WHfS3Te (P3m1), at 2 GPa
functional: r2SCAN+D3(BJ)
DOS within ~0.2 eV of E_F: 0.377 states/eV per atom